According to transition-state theory on optB88-vdW//r²SCAN+rVV10, Mo(CO)6 adsorbed on a full inhibitor layer of butylamine (bound by BuNH2 → C4H10N* + ½ H2; 5.6 per nm²), less one molecule per cell, on bare TiN(100) (1.78 nm² cell, gas at 10 Pa) (remark: not checked against measurements; the adsorbed precursor has a lower state, perhaps behind a barrier; with estimated vibrations) has a log10 of the equilibrium fractional coverage by the intact molecule at 250 °C, ignoring reactions of -10.2.
According to transition-state theory on HSE06-D3(BJ)//r²SCAN+rVV10, the reaction O-H* + Hf(NEtMe)4 → O-Hf(NEtMe)3* + HNEtMe (Hf(NEtMe)4 = tetrakis(ethylmethylamido)hafnium) on amorphous HfO2 with 6.7 OH per nm² (1.19 nm² cell, gas at 10 Pa) (remark: r2SCAN+rVV10 missed its lab check on sticking probabilities; an upper limit; crowded by its periodic images; includes a rearrangement of the surface; one patch of a glass that a learned potential made) has a log10 of the net turnover frequency in s⁻¹ at 150 °C, neglecting competing reactions of 4.1, a log10 of the net turnover frequency in s⁻¹ at 250 °C, neglecting competing reactions of 4.1, a log10 of the net turnover frequency in s⁻¹ at 350 °C, neglecting competing reactions of 4.0 and a log10 of the net turnover frequency in s⁻¹ at 450 °C, neglecting competing reactions of 4.0.